Simulation summary

With r²SCAN, we obtain for the (Ba_Hf + V_O) complex in monoclinic hafnium oxide in P21/c, No. 14 (O site with Hf coordination number 3 and average bond distance 2.08 Å, supercell moment 0 μB for charge +2, 1 μB for charge +1) (remark: one charge is never the lowest (negative U); one vibration describes it poorly; the host also self-traps holes; from an extrapolated curve; such barriers missed their lab check, and real ones can be far lower) a classical h⁺ capture barrier (CCD curve crossing, q_initial = +1) of 0.77 eV and a Marcus activation energy for hole capture by the defect in charge state +1 of 0.85 eV.